DFT results

1. amorphous mixed oxide of indium, gallium and zinc in the atomic proportions 2:2:1, Ga atom (bonded to 5 O; 2.42 Å from the defect) at interstitial H (charge +1; as a hydroxyl; nearest metals Ga at 2.4 Å, Zn at 2.5 Å, Ga at 2.5 Å, Ga at 2.8 Å and In at 2.9 Å): r2SCAN meta-GGA (remark: such values missed their lab check; a learned potential made the glass; includes a lasting rearrangement of the glass) ⁷¹Ga quadrupolar coupling constant C_Q 16.8 MHz, quadrupolar asymmetry parameter ηQ 0.52
2. amorphous InGaZnO₄, Ga atom (bonded to 4 O; 3.80 Å from the defect) at an O vacancy (charge 0; the missing O was bonded to 2 In and 1 Zn; nearest metals Zn at 1.7 Å, In at 1.8 Å, In at 2.2 Å, Zn at 2.7 Å and Zn at 3.1 Å): LAK on r2SCAN geometries (remark: such values missed their lab check; a learned potential made the glass) ⁷¹Ga quadrupolar coupling constant C_Q 14.1 MHz
3. amorphous In-Ga-O with In:Ga = 1:2, Ga atom (bonded to 4 O at 1.84 to 1.89 Å), defect-free, quenched sample 1: HSE06 on r2SCAN geometries (remark: such values missed their lab check; a learned potential made the glass) ⁷¹Ga quadrupolar coupling constant C_Q -19.6 MHz
4. amorphous Ga-Zn oxide (Ga:Zn = 1:1), Ga atom (bonded to 5 O at 1.88 to 2.09 Å), defect-free, quenched sample 1: r2SCAN with semicore states (remark: such values missed their lab check; a learned potential made the glass) ⁷¹Ga quadrupolar coupling constant C_Q -24.2 MHz
5. amorphous In-Ga-Zn oxide (In:Ga:Zn = 1:3:2), Ga atom (with a share of the trapped electrons; neighbours O at 1.85, 1.89 and 1.99 Å; nearest metal Ga at 2.53 Å; 1.61 Å from the defect) at an O vacancy (charge 0; the missing O was bonded to 3 Ga; nearest metals Ga at 1.4 Å, Ga at 1.6 Å, Ga at 3.3 Å, Zn at 3.3 Å and Zn at 3.3 Å): LAK on r2SCAN geometries (remark: such values missed their lab check; a learned potential made the glass) ⁷¹Ga quadrupolar coupling constant C_Q 29.7 MHz, quadrupolar asymmetry parameter ηQ 0.11
6. amorphous Ga₂O₃, Ga atom (bonded to 5 O; 3.26 Å from the defect) at interstitial H (charge +1; as a hydroxyl; nearest metals Ga at 2.3 Å, Ga at 2.4 Å, Ga at 2.5 Å, Ga at 2.7 Å and Ga at 3.1 Å): r2SCAN meta-GGA (remark: such values missed their lab check; a learned potential made the glass) ⁷¹Ga quadrupolar coupling constant C_Q -7.1 MHz, quadrupolar asymmetry parameter ηQ 0.70
7. amorphous mixed oxide of indium, gallium and zinc in the atomic proportions 1:4:1, Ga atom (bonded to 5 O at 1.83 to 2.15 Å), defect-free, quenched sample 2: r2SCAN meta-GGA (remark: such values missed their lab check; a learned potential made the glass) ⁷¹Ga quadrupolar coupling constant C_Q 18.6 MHz, quadrupolar asymmetry parameter ηQ 0.83
8. amorphous In-Ga oxide (In:Ga = 1:1), Ga atom (bonded to 4 O; 3.37 Å from the defect) at an O vacancy holding two H (charge +2; as one H on metal and a hydroxyl; the missing O was bonded to 2 In and 1 Ga; nearest metals Ga at 1.9 Å, In at 2.3 Å, In at 2.3 Å, Ga at 3.6 Å and In at 3.7 Å): r2SCAN meta-GGA (remark: such values missed their lab check; a learned potential made the glass) ⁷¹Ga quadrupolar coupling constant C_Q 26.6 MHz, quadrupolar asymmetry parameter ηQ 0.19
9. amorphous mixed oxide of indium, gallium and zinc in the atomic proportions 2:3:1, Ga atom (bonded to 5 O; 3.81 Å from the defect) at interstitial H (charge +1; as a hydroxyl; nearest metals Ga at 2.4 Å, Ga at 2.7 Å, In at 2.7 Å, Zn at 2.8 Å and Ga at 2.9 Å): HSE06 on r2SCAN geometries (remark: such values missed their lab check; a learned potential made the glass) ⁷¹Ga quadrupolar coupling constant C_Q -9.0 MHz
10. amorphous In-Ga-Zn oxide (In:Ga:Zn = 2:1:1), Ga atom (neighbours O at 1.78, 1.84 and 1.89 Å; H at 1.71 Å; nearest metal Zn at 2.98 Å; 1.71 Å from the defect) at an O vacancy holding one H (charge -1; as H on metal; the missing O was bonded to 1 In and 2 Ga; nearest metals Ga at 1.9 Å, In at 2.0 Å, Ga at 2.7 Å, Zn at 3.1 Å and Zn at 3.3 Å): HSE06 on r2SCAN geometries (remark: such values missed their lab check; a learned potential made the glass; it may ionize in a larger cell; metals trap two of the electrons, and in HSE06 such forms are almost never as stable as charge +1) ⁷¹Ga quadrupolar coupling constant C_Q -24.6 MHz, quadrupolar asymmetry parameter ηQ 0.55